DFT results

Formula	Symmetry	Case	Theory	Remark	Result
Cu4P2Sc	P4_2/mnm	neutral Cu on the Sc site (Cu_Sc), periodic cell with 28 atoms	r2SCAN+D3(BJ)-ATM	-	density of states within about 0.4 eV of the Fermi energy 0.246 states/eV per atom
AlGa4InP6	Pmm2	neutral missing P atom (v_P) (site 1 of 6), 24-atom cell, μ_i = μ_i(pure element)	LDA	doubtful: it includes the strain energy of another functional's geometry	formation enthalpy 3.31 eV
(11-20)-oriented B4CrTa surface	P6/mmm	9.2-Å-thick slab	HSE06	doubtful: it includes the strain energy of another functional's geometry	surface energy γ 3.39 J/m^2
AuPd2Sn	P4/mmm	Ga substituting for Sn (Ga_Sn), on 1 of 8 sublattice sites	HSE06	doubtful: it relaxed to a cell whose proportions differ from the given one's by over 8%	ΔE_sub -0.24 eV
GaMgN3Sn	Cc	neutral Mg on the Sn site (Mg_Sn), 36-atom cell, μ_i = μ_i(pure element)	r2SCAN+rVV10	doubtful: it includes the strain energy of another functional's geometry	formation enthalpy 1.94 eV
(100)-oriented As2B2GaSb surface	Imm2	7.1-Å-thick slab	HSE06	-	electron affinity 4.19 eV
Ba2GaPSn	P-1	neutral H interstitial (H_i), 30-atom cell, μ_i = μ_i(pure element)	PBEsol	-	formation enthalpy 0.13 eV
Pb6S2Se3Te	Pm	Ag substituting for Pb (site 5 of 6), 1 in 12	MS2	doubtful: it includes the strain energy of another functional's geometry	ΔE_sub 1.65 eV